Simulation summary

- TiSi5C6 (space group P3m1): PET-OMat-S (machine-learned potential) Hill shear modulus 119.6 GPa, Young's modulus (Voigt–Reuss–Hill average) 297.8 GPa, elastic tensor component C11 420.8 GPa, elastic tensor component C12 99.44 GPa, elastic tensor component C13 62.41 GPa, elastic tensor component C33 463.1 GPa
- ordered PbSe0.8Te0.2 (space group R-3m): GFN1-xTB (tight binding) Hill shear modulus 49.16 GPa, Young's modulus (Voigt–Reuss–Hill average) 126.2 GPa, elastic tensor component C11 164.3 GPa, elastic tensor component C12 42.45 GPa, elastic tensor component C13 85.11 GPa, elastic tensor component C33 122.3 GPa
- cadmium gallium tin arsenide (CdGa2SnAs4) (space group I-42m): PET-MAD-S 1.6 (machine-learned potential) Hill shear modulus 30.15 GPa, Young's modulus (Voigt–Reuss–Hill average) 76.99 GPa, elastic tensor component C11 83.22 GPa, elastic tensor component C12 43.76 GPa, elastic tensor component C13 44.47 GPa, elastic tensor component C33 85.82 GPa
- Mn4BC (space group I422): SevenNet-l3i5 (machine-learned potential) Hill shear modulus 93.68 GPa, Young's modulus (Voigt–Reuss–Hill average) 245.7 GPa, elastic tensor component C11 418.4 GPa, elastic tensor component C12 222.2 GPa, elastic tensor component C13 131.1 GPa, elastic tensor component C33 254.0 GPa
- iron vanadium fluoride (FeVF6) (space group Fm-3m): PET-OMat-S (machine-learned potential) (remark: not the ground state) Hill shear modulus 50.04 GPa, Young's modulus (Voigt–Reuss–Hill average) 129.2 GPa, elastic tensor component C11 250.5 GPa, elastic tensor component C12 29.19 GPa, elastic tensor component C44 27.51 GPa, Poisson's ratio νH in the Hill approximation 0.291
- ordered ZnS0.25Se0.25Te0.5 (space group P-42m): Stillinger-Weber (force field) Hill shear modulus 32.84 GPa, Young's modulus (Voigt–Reuss–Hill average) 86.93 GPa, elastic tensor component C11 121.8 GPa, elastic tensor component C12 73.37 GPa, elastic tensor component C13 62.61 GPa, elastic tensor component C33 103.6 GPa
- Pd5Cd (space group Cmmm): PET-OMat-S (machine-learned potential) Hill shear modulus 38.06 GPa, Young's modulus (Voigt–Reuss–Hill average) 104.8 GPa, Poisson's ratio νH in the Hill approximation 0.377, longitudinal acoustic velocity (polycrystalline average) 4.163 km/s, transverse sound velocity vt of the polycrystalline aggregate 1.848 km/s, θD from the mean sound velocity 246.4 K
- ordered PbS0.25Se0.5Te0.25 (space group P2/m): PBEsol Hill shear modulus 29.11 GPa, Young's modulus (Voigt–Reuss–Hill average) 73.62 GPa, Poisson's ratio νH in the Hill approximation 0.265, longitudinal acoustic velocity (polycrystalline average) 3.329 km/s, transverse sound velocity vt of the polycrystalline aggregate 1.883 km/s, θD from the mean sound velocity 203.0 K
- Rb2Na2STe (space group P4mm): PBEsol Hill shear modulus 10.71 GPa, Young's modulus (Voigt–Reuss–Hill average) 27.26 GPa, elastic tensor component C11 37.23 GPa, elastic tensor component C12 6.83 GPa, elastic tensor component C13 15.10 GPa
- ordered Hf0.75Zr0.25RuSb (space group P-43m): PET-MAD-S 1.6 (machine-learned potential) Hill shear modulus 36.17 GPa, Young's modulus (Voigt–Reuss–Hill average) 98.61 GPa, highest zone-center phonon frequency of the computed cell 179.3 cm^-1, formation energy referenced to the F-43m phases of HfRuSb and ZrRuSb 1.059 meV/atom, Poisson's ratio νH in the Hill approximation 0.363, longitudinal acoustic velocity (polycrystalline average) 4.088 km/s
- scandium magnesium oxide (Sc2MgO4) (space group R3m): MACE-MPA-0 (machine-learned potential) Hill shear modulus 53.20 GPa, Young's modulus (Voigt–Reuss–Hill average) 140.8 GPa, elastic tensor component C11 222.3 GPa, elastic tensor component C12 137.9 GPa, elastic tensor component C13 76.37 GPa, elastic tensor component C33 188.2 GPa
- Sn2PbSiO8 (space group Cmmm): PET-MAD-S 1.6+D3(BJ) (machine-learned potential) Hill shear modulus 100.8 GPa, Young's modulus (Voigt–Reuss–Hill average) 260.3 GPa, Poisson's ratio νH in the Hill approximation 0.291, longitudinal acoustic velocity (polycrystalline average) 6.812 km/s, transverse sound velocity vt of the polycrystalline aggregate 3.696 km/s, θD from the mean sound velocity 547.6 K
- intermetallic HfAu2In (space group P4/mmm): SevenNet-l3i5 (machine-learned potential) (remark: doubtful: it relaxed to a cell whose proportions differ from the given one's by over 8%) Hill shear modulus 9.01 GPa, Young's modulus (Voigt–Reuss–Hill average) 26.26 GPa, elastic tensor component C11 101.5 GPa, elastic tensor component C12 91.61 GPa, elastic tensor component C13 100.2 GPa, elastic tensor component C33 151.6 GPa
- intermetallic MgTaCu2 (space group P4/mmm): MACE-MPA-0 (machine-learned potential) Hill shear modulus 45.25 GPa, Young's modulus (Voigt–Reuss–Hill average) 119.7 GPa, elastic tensor component C11 156.1 GPa, elastic tensor component C12 80.84 GPa, elastic tensor component C13 99.13 GPa, elastic tensor component C33 139.8 GPa
- ordered WSe0.5S0.5Te (space group P1): PET-OMAD-S+D3(BJ) (machine-learned potential) Hill shear modulus 40.27 GPa, Young's modulus (Voigt–Reuss–Hill average) 100.8 GPa, highest zone-center phonon frequency of the computed cell 376.9 cm^-1, formation energy referenced to the Pm phases of WSeTe and WSTe 3.708 meV/atom, Poisson's ratio νH in the Hill approximation 0.252
- ordered Hf2AlSi0.5Ge1.5 (space group Cm): PET-OMAD-S (machine-learned potential) Hill shear modulus 64.64 GPa, Young's modulus (Voigt–Reuss–Hill average) 165.0 GPa, highest zone-center phonon frequency of the computed cell 410.2 cm^-1, formation energy referenced to the Immm phases of Hf2AlSi2 and Hf2AlGe2 3.111 meV/atom, Poisson's ratio νH in the Hill approximation 0.276, longitudinal acoustic velocity (polycrystalline average) 4.616 km/s
- Cs2CaI4 (space group I4/mmm): PET-MAD-S 1.6 (machine-learned potential) Hill shear modulus 5.54 GPa, Young's modulus (Voigt–Reuss–Hill average) 14.26 GPa, elastic tensor component C11 27.28 GPa, elastic tensor component C12 3.15 GPa, elastic tensor component C13 4.62 GPa, elastic tensor component C33 21.68 GPa
- Rh3P3ICl5 (space group P31m): LDA Hill shear modulus 16.14 GPa, Young's modulus (Voigt–Reuss–Hill average) 42.52 GPa, highest zone-center phonon frequency of the computed cell 601.8 cm^-1, formation energy referenced to the P3m1 phases of RhPCl2 and RhPI2 8.733 meV/atom, Poisson's ratio νH in the Hill approximation 0.317
- intermetallic Y2CuAu (space group Fm-3m): PET-OMAD-S (machine-learned potential) Hill shear modulus 32.34 GPa, Young's modulus (Voigt–Reuss–Hill average) 85.84 GPa, elastic tensor component C11 119.2 GPa, elastic tensor component C12 64.56 GPa, elastic tensor component C44 36.18 GPa, Poisson's ratio νH in the Hill approximation 0.327
- intermetallic ZnNi2Cu3 (space group P6/mmm): PET-OMat-S (machine-learned potential) Hill shear modulus 61.92 GPa, Young's modulus (Voigt–Reuss–Hill average) 161.3 GPa, elastic tensor component C11 223.7 GPa, elastic tensor component C12 104.3 GPa, elastic tensor component C13 75.39 GPa, elastic tensor component C33 266.2 GPa
- copper indium gallium telluride (CuInGa4Te8) (space group P-42m): PET-OMAD-S (machine-learned potential) Hill shear modulus 19.29 GPa, Young's modulus (Voigt–Reuss–Hill average) 48.53 GPa, elastic tensor component C11 51.67 GPa, elastic tensor component C12 28.47 GPa, elastic tensor component C13 23.57 GPa, elastic tensor component C33 47.07 GPa
- intermetallic HfZrAuAg (space group P4mm): PET-MAD-S 1.6 (machine-learned potential) Hill shear modulus 54.11 GPa, Young's modulus (Voigt–Reuss–Hill average) 140.5 GPa, elastic tensor component C11 157.6 GPa, elastic tensor component C12 103.0 GPa, elastic tensor component C13 89.47 GPa, elastic tensor component C33 164.8 GPa
- intermetallic WTiAl10 (space group P312): PET-OMat-S (machine-learned potential) Hill shear modulus 76.36 GPa, Young's modulus (Voigt–Reuss–Hill average) 184.7 GPa, elastic tensor component C11 187.2 GPa, elastic tensor component C12 56.11 GPa, elastic tensor component C13 63.30 GPa, elastic tensor component C33 218.2 GPa
- Hf2PbSiO8 (space group Cmm2): MACE-MPA-0 (machine-learned potential) Hill shear modulus 90.44 GPa, Young's modulus (Voigt–Reuss–Hill average) 233.7 GPa, Poisson's ratio νH in the Hill approximation 0.292, longitudinal acoustic velocity (polycrystalline average) 6.055 km/s, transverse sound velocity vt of the polycrystalline aggregate 3.283 km/s, θD from the mean sound velocity 478.0 K